DFT results

ZrTa4C5 (C2/m), neutral C vacancy (V_C) (next to 5 Ta and 1 Zr), 30-site supercell, all Δμ = 0 relative to the elemental phases by PBEsol → formation energy 0.61 eV
boron nitride, freestanding sheet by r2SCAN+D3(BJ) → ionization energy 6.04 eV
MnFePBr (Pmm2), freestanding sheet, 2-layer slab by rVV10 → net magnetic moment 0.98 μB/atom
titanium dioxide (C2) by revTPSS → theoretical widest gap near the Fermi level 3.797 eV, theoretical gap between filled and empty levels 3.797 eV; vs experiment: TiO2 (anatase, I41/amd): band gap = 3.2 eV
α-sodium ferrite(11-20) (R-3m), 6.1 Å thick by PBE (remark: not the ground state) → mean distance to the nearest neighbour 1.916 Å, distance between the film's outermost nuclei 6.055 Å, shortest distance between two atoms 1.812 Å
ordered In0.75Ga0.25Sb0.25P0.75 (Amm2) by MACE-MPA-0 (machine-learned potential) → volume 27.2 Å³/atom
Al6P5As (Pmm2), neutral interstitial H atom (H_i), 24-atom host supercell by PBE → largest shift of a host atom 0.935 Å
ordered Sc0.8In0.2N(100) (C2/m), 4.6 Å thick by PBEsol → mean distance to the nearest neighbour 2.003 Å, distance between the film's outermost nuclei 3.237 Å, shortest distance between two atoms 1.967 Å
MnZnPd2 (Pmmm) by RPBE → density of states within about 0.2 eV of the Fermi level 0.303 states/eV per atom, mean Fermi velocity 6.374 10⁵ m/s, spin polarisation near the Fermi level -16.14 %, largest spin moment on one atom 3.921 μB
ZrBeSi (P63/mmc), (11-20) surface, 9.3 Å film by LDA (remark: doubtful: it includes the strain energy of another functional's geometry) → surface energy 2.82 J/m2
FeNi2 (I4/mmm) by PBE → formation energy -0.05 eV/atom
tantalum nitride, thin (10-10)-oriented layer, thickness of about 7 Å, with substitution of the outermost Ta by Nb by r2SCAN+SOC → work function 4.17 eV